First-principles data

crystal	symmetry	case	method	volume per atom [Å³/atom]
Si$_{2}$Ge$_{2}$N$_{4}$SO	#8	(1,1) superlattice	r2SCAN meta-GGA	13.7
palladium platinum telluride (PdPtTe$_{2}$)	#187	(4,4) superlattice	DFT (PBEsol)	21.2
gold gallium sulfide (AuGaS$_{2}$)	#122	-	PET-MAD-S 1.6 (machine-learned potential)	21.1
TaTiCo2	P4/mmm	1 + 1 superlattice	EAM (force field)	14.1
intermetallic NbNi	#123	-	WC	13.8
silver aluminum gallium oxide (Ag$_{2}$AlGaO$_{4}$)	#187	(2,2) superlattice	HSE06 hybrid DFT	11.6
Al$_{4}$Au$_{3}$SrBaAs	#25	(1,1) superlattice	PET-OMat-S (machine-learned potential)	22.4
SnGeSi$_{6}$	#17	(2,2) superlattice	HSE06 hybrid DFT	21.9